First-principles data

At the HSE06 level, cubic Fe7InC2 (Fm-3m) shows a calculated band gap of 0.00 eV.
According to SCAN, a neutral Ta antisite on the Ir site (TaIr) in tetragonal MgTaIr2 (P4/mmm) (32-atom supercell, referenced to the pure elements) (remark: doubtful: it includes the strain energy of another functional's geometry) has a defect formation energy of 2.22 eV.
At the mBEEF level, tetragonal Zr2Pd9Al (P4/mmm) shows a density of states within about 0.4 eV of the Fermi level of 0.369 states/eV per atom.
At the HSE06 level, an In dopant on a Zn site (InZn) in trigonal BaLaAu2Zn2 (P-3m1) (1 out of 8) shows a substitution energy of -0.15 eV.
At the HSE06 level, a neutral vacant Sb site (VSb) in a sheet of SiSbSe3 (supercell size: 30 atoms) shows a calculated widest gap near the Fermi level of 1.704 eV and a calculated gap between filled and empty levels of 0.000 eV.
At the OFR2 level, a neutral vacant Zr site (VZr) (15-fold site) in orthorhombic Zr3InN (Cmcm) (30-atom supercell, referenced to the pure elements) (remark: doubtful: it includes the strain energy of another functional's geometry) shows a defect formation energy of 3.31 eV.
According to HSE06, the (100) facet of tetragonal LaMn2GeSi (I4mm) (d_slab = 6.0 Å) (remark: doubtful) has a work function of 3.30 eV.
At the PET-MAD-S 1.6 (machine-learned potential) level, Cu4P4As7N (P1) shows a volume of 18.4 Å³ per atom.